First-principles data

| formula | space group | functional | modulus of rigidity (G) [GPa] | Young's modulus (Y) [GPa] |
|---|---|---|---|---|
| cubic Rh-V-Sn compound Rh2VSn | Fm-3m | r2SCAN meta-GGA | 43.9 | 122 |
| cubic lead palladium telluride (PbPdTe) | P213 | r2SCAN+rVV10 | 24.8 | 67.5 |
| tetragonal rubidium rhodium germanide (RbRh2Ge2) | I4/mmm | r2SCAN meta-GGA | 27 | 65 |
| cubic thorium selenide (ThSe) | Fm-3m | r2SCAN meta-GGA | 30 | 82 |